Calculated properties

[r2SCAN meta-GGA] hexagonal Ba₃Ca (#194): theoretical density = 3.11 g/cc, atomisation energy per atom = 2.09 eV atom⁻¹, total DOS at the Fermi energy = 0.60 per eV per atom
[r2SCAN meta-GGA] rhombohedral Gd₂RhAl₆Si₄ (#166): theoretical density = 4.55 g/cc, decomposition energy (negative if stable) = 6 meV per atom, atomisation energy per atom = 4.65 eV atom⁻¹, total DOS at the Fermi energy = 0.26 per eV per atom
[r²SCAN+D4] trigonal Bi₂Se (#164): theoretical density = 8.58 g/cc, decomposition energy (negative if stable) = 7 meV per atom, total DOS at the Fermi energy = 0.05 per eV per atom
[r2SCAN meta-GGA] rhombohedral LiPd₆In₈ (#148): theoretical density = 8.85 g/cc, decomposition energy (negative if stable) = 3 meV per atom, atomisation energy per atom = 3.59 eV atom⁻¹, total DOS at the Fermi energy = 0.29 per eV per atom
[r2SCAN meta-GGA] monoclinic Na₄Sr₂MgSi₂N₆ (#12): theoretical density = 3.49 g/cc, decomposition energy (negative if stable) = 78 meV per atom, atomisation energy per atom = 3.97 eV atom⁻¹
[r²SCAN+rVV10] orthorhombic Rb₄As₃ (#63): theoretical density = 3.74 g/cc, decomposition energy (negative if stable) = 3 meV per atom, atomisation energy per atom = 2.34 eV atom⁻¹
[r2SCAN meta-GGA] tetragonal V₂B (#87): theoretical density = 5.99 g/cc, decomposition energy (negative if stable) = 48 meV per atom, atomisation energy per atom = 5.79 eV atom⁻¹, total DOS at the Fermi energy = 0.61 per eV per atom
[r²SCAN+rVV10] tetragonal Ca₂BiF (#129): theoretical density = 5.36 g/cc, decomposition energy (negative if stable) = 57 meV per atom, atomisation energy per atom = 4.19 eV atom⁻¹
[r²SCAN+rVV10] orthorhombic Ca₂LaZn (#63): theoretical density = 3.58 g/cc, decomposition energy (negative if stable) = 74 meV per atom, atomisation energy per atom = 2.67 eV atom⁻¹, total DOS at the Fermi energy = 0.69 per eV per atom
[r2SCAN meta-GGA] orthorhombic Sc₂ZrN₃ (#71): theoretical density = 5.34 g/cc, decomposition energy (negative if stable) = -1 meV per atom, atomisation energy per atom = 6.82 eV atom⁻¹, total DOS at the Fermi energy = 0.19 per eV per atom
[r2SCAN meta-GGA] trigonal Gd₂SiI₂ (#164): theoretical density = 5.72 g/cc, decomposition energy (negative if stable) = -8 meV per atom, atomisation energy per atom = 4.34 eV atom⁻¹
[r²SCAN+rVV10] orthorhombic PtGeSe (#29): theoretical density = 10.43 g/cc, decomposition energy (negative if stable) = -199 meV per atom, atomisation energy per atom = 4.90 eV atom⁻¹; vs measured: density = 10.52 g/cm³ (orthorhombic, X-ray density)
[r2SCAN meta-GGA] trigonal WAlSi (#153): theoretical density = 9.34 g/cc, decomposition energy (negative if stable) = 0 meV per atom, atomisation energy per atom = 5.66 eV atom⁻¹, total DOS at the Fermi energy = 0.49 per eV per atom
[r²SCAN+rVV10] triclinic Rb₂Sb₄S₇ (#2): theoretical density = 3.72 g/cc, decomposition energy (negative if stable) = 14 meV per atom, atomisation energy per atom = 3.30 eV atom⁻¹
[HSE06 hybrid DFT] monoclinic Cu₃TeS₂ (#12): theoretical density = 5.42 g/cc, decomposition energy (negative if stable) = 98 meV per atom
[r2SCAN meta-GGA] hexagonal Hf₄ZnC₂N (#194): theoretical density = 12.04 g/cc, decomposition energy (negative if stable) = 57 meV per atom, total DOS at the Fermi energy = 0.36 per eV per atom
[r2SCAN meta-GGA] monoclinic CaY₂Te₄ (#10): theoretical density = 4.95 g/cc, decomposition energy (negative if stable) = 11 meV per atom, atomisation energy per atom = 4.52 eV atom⁻¹
[r2SCAN meta-GGA] fcc Ir (Fm-3m): theoretical density = 22.48 g/cc, atomisation energy per atom = 7.10 eV atom⁻¹, total DOS at the Fermi energy = 0.874 per eV per atom; vs measured: density = 22.4 g/cm³ (298 K, rounded value), cohesive energy = 665 kJ/mol, or 6.89 eV per atom (atomisation enthalpy)
[r²SCAN+rVV10] triclinic PtSi₃P₂ (#1): theoretical density = 5.54 g/cc, decomposition energy (negative if stable) = -59 meV per atom, atomisation energy per atom = 5.07 eV atom⁻¹
[r2SCAN meta-GGA] chalcopyrite silver gallium ditelluride: theoretical density = 5.85 g/cc, decomposition energy (negative if stable) = -40 meV per atom, atomisation energy per atom = 2.90 eV atom⁻¹; vs measured: density = 6.05 g/cm³ (chalcopyrite, X-ray), cohesive energy = 2.81 eV per atom (heat of atomization)
[r²SCAN+rVV10] CaTh3P4 (Cmmm): theoretical density = 7.11 g/cc, decomposition energy (negative if stable) = 0 meV per atom, atomisation energy per atom = 6.11 eV atom⁻¹, total DOS at the Fermi energy = 0.37 per eV per atom
[r2SCAN meta-GGA] melilite-type Y₂Be₂SiO₇: theoretical density = 4.42 g/cc, decomposition energy (negative if stable) = -18 meV per atom, atomisation energy per atom = 6.81 eV atom⁻¹; vs measured: density = 4280 kg/m³
[r2SCAN meta-GGA] monoclinic Na₂ZnSi₂O₆ (#15): theoretical density = 3.03 g/cc, decomposition energy (negative if stable) = 13 meV per atom, atomisation energy per atom = 5.26 eV atom⁻¹; vs measured: Na2ZnSi2O6 (zinc chkalovite, Fdd2): density = 3.1 g/cm³
[r2SCAN meta-GGA] tetragonal Hg₂SeS (#115): theoretical density = 7.66 g/cc, decomposition energy (negative if stable) = 23 meV per atom, atomisation energy per atom = 1.83 eV atom⁻¹, total DOS at the Fermi energy = 0.01 per eV per atom